We ran DD-PBE0 on HSE06 geometries on B on Mg's site next to a vacancy of Mg in MgO [Fm-3m] (charge 0, spin 1/2, about Cs symmetry, nucleus: Mg with 6 O at 2.03 to 2.14 Å, 2.14 Å from the atom with the most spin, mean of 2 alike, the higher in isotropic coupling's size of 2 such) (remark: HSE06, which gave the structure, may spread the hole too far; the isotropic part lacks core polarization) and found that its ²⁵Mg isotropic hyperfine coupling constant is 2.12 MHz and its anisotropic ²⁵Mg hyperfine coupling constant b (A∥ = a + 2b) is -0.26 MHz.